First-principles data

formula  space group  method  remark  result
orthorhombic Si$_{2}$CN$_{4}$  Aea2  GGA-PBE  -  E$_{form}$ -0.63 eV atom⁻¹
ZrPtSn  F-43m  r²SCAN+rVV10  -  cell volume per atom 21.4 A^3/atom
Na3SbS4  I-42m  HSE06  -  net magnetization 0.00 Bohr magnetons per atom
monoclinic TaCsBr$_{2}$Cl$_{4}$  C2/c  r²SCAN+rVV10  -  cell volume per atom 29.9 A^3/atom
tetragonal U$_{2}$LuN$_{3}$  I4/mmm  r²SCAN  -  cell volume per atom 14.2 A^3/atom
Sr2SbI  P63/mmc  DD-r²SCANH with spin-orbit coupling  -  excess of the smallest direct bandgap over the fundamental bandgap at the DD-r2SCANH level 0.30 eV
(AsClF2)(AsCl2F)  P1  r²SCAN  -  cell volume per atom 26.1 A^3/atom
tetragonal Zr$_{3}$O$_{4}$S$_{2}$  I4/mmm  r²SCAN  -  shear modulus of elasticity 104 GPa; Young's modulus 266 GPa
WOCl3  P-421m  r²SCAN+U+rVV10  the magnetic order is undecided  net magnetization 0.00 Bohr magnetons per atom
hexagonal CuRbS  P6$_{3}$/mmc  r²SCAN  -  mass fraction released as S in the first step 5.9 %
BaLuFe3O7  P312  r²SCAN  -  crystallographic density D$_{x}$ 5.75 g/cm³; signed distance to the hull of all other phases (positive above) 8 meV per atom; energy of cohesion 5.76 eV atom⁻¹
hexagonal Fe$_{6}$Mn$_{2}$Nb$_{4}$Y  P6/mmm  r²SCAN  -  cell volume per atom 15.0 A^3/atom